{"compound": "o-HfO₂", "space_group": "Pca2₁", "system": "H interstitial neighboring an O self-interstitial, ground-state configuration in each charge state", "method": "r²SCAN", "remark": "not checked against measurements", "lowest principal value of the elastic dipole (positive if it expands the crystal) (charge -3, Fermi level at the valence band top) [eV]": 4.7, "middle principal value of the elastic dipole (positive if it expands the crystal) (charge -3, Fermi level at the valence band top) [eV]": 18.5, "highest principal value of the elastic dipole (positive if it expands the crystal) (charge -3, Fermi level at the valence band top) [eV]": 26.6}